First-principles data

Q: What does r²SCAN give for an In atom (neighbours O at 2.11, 2.12, 2.17, 2.18, 2.24 and 2.51 Å; nearest metal Ga at 3.08 Å; 5.15 Å from the defect) at an O vacancy holding one H (charge 0; as H on metal; the missing O was bonded to 2 Ga and 1 Zn; nearest metals Zn at 1.8 Å, Ga at 1.9 Å, Ga at 1.9 Å, Zn at 3.2 Å and In at 3.3 Å) in amorphous InGaZnO4 (remark: not checked against measurements; a learned potential made the glass; it may ionize in a larger cell; this method's Ga and In couplings were 30 to 70% too small in two measured radicals; the isotropic part lacks core polarization; this form is never the stable one in HSE06)?
A: The ¹¹⁵In Fermi contact hyperfine coupling is 242 MHz, the principal hyperfine parameter Aii of ¹¹⁵In (smallest in magnitude) is 238 MHz, the ¹¹⁵In A-tensor principal value (middle by absolute value) is 238 MHz and the principal ¹¹⁵In hyperfine coupling constant of greatest magnitude is 250 MHz.